Calculated properties

| crystal | case | theory | remark | result |
|---|---|---|---|---|
| amorphous In-Ga-Zn-O (In:Ga:Zn = 1:3:6) | O atom (bonded to 1 In and 3 Zn; 3.08 Å from the defect) at an O vacancy holding one H (charge +1; as H on metal; the missing O was bonded to 1 Ga and 3 Zn; nearest metals Zn at 1.7 Å, Zn at 1.9 Å, Zn at 2.2 Å, Ga at 2.9 Å and Zn at 2.9 Å) | DFT-r2SCAN | such values missed their lab check; a learned potential made the glass | C_Q (e²qQ/h) of ¹⁷O 2.15 MHz; EFG asymmetry parameter η 0.44 |
| amorphous InGaZnO4 quenched at 270 K/ps | O atom (bonded to 2 In and 2 Ga at 1.90 to 2.30 Å), quenched structure 7, no defects | LAK on r²SCAN geometries | such values missed their lab check; a learned potential made the glass | C_Q (e²qQ/h) of ¹⁷O 1.20 MHz |